Simulation summary

[r2SCAN with spin–orbit coupling] Li4NiGeO6 (C2): r²SCAN energy gap with spin-orbit interaction = 1.86 eV
[r2SCAN with spin–orbit coupling] InGa2AlO6 (C2/c): r²SCAN energy gap with spin-orbit interaction = 2.75 eV
[r2SCAN with spin–orbit coupling] K2Pb(SeO3)2 (R-3m): r²SCAN energy gap with spin-orbit interaction = 3.29 eV
[r2SCAN with spin–orbit coupling] AgZrCl5 (C2/c): r²SCAN energy gap with spin-orbit interaction = 2.72 eV
[r2SCAN with spin–orbit coupling] Rb2AgYF6 (P2_1/c): r²SCAN energy gap with spin-orbit interaction = 3.54 eV
[r2SCAN with spin–orbit coupling] Hg3Tl2S2 (Cmmm): r²SCAN energy gap with spin-orbit interaction = 0.41 eV
[r2SCAN with spin–orbit coupling] K3NaZn2Ge2 (Pm): r²SCAN energy gap with spin-orbit interaction = 0.39 eV
[r2SCAN with spin–orbit coupling] C16H12BClN2 (P2_1): r²SCAN energy gap with spin-orbit interaction = 2.07 eV
[r2SCAN with spin–orbit coupling] TeO2 (Pnma): r²SCAN energy gap with spin-orbit interaction = 3.36 eV [expt.: TeO2 (α, P41212): optical gap = 3.75 eV]
[r2SCAN with spin–orbit coupling] C8H4N2S2 (P21/c): r²SCAN energy gap with spin-orbit interaction = 3.07 eV
[r2SCAN with spin–orbit coupling] K2MgBeP2 (Ibam): r²SCAN energy gap with spin-orbit interaction = 2.03 eV
[r2SCAN with spin–orbit coupling] Ac2P3N7 (C2/c): r²SCAN energy gap with spin-orbit interaction = 3.44 eV